BBiS$_4$Sr [P$\bar{1}$], neutral sulfur on the bismuth site, 28-atom cell, from the pure elements by r²SCAN → E$_f$ 2.11 eV
H$_2$HfSe [R$\bar{3}$m], 2D form, 3 layers by HSE06+D3 → electron effective mass 0.57 m_0
AuBi$_2$In$_8$, (100)-cut slab, about 8 Å thick (on the ordered crystal's own axes) by HSE06 (remark: doubtful) → N(E) within ~0.2 eV of E$_F$ 0.550 states/eV per atom
Y3Ni2Zn [P4/mmm], neutral H interstitial, 24-atom cell, from the pure elements by LDA (remark: doubtful: it includes the strain energy of another functional's geometry) → E$_f$ -0.81 eV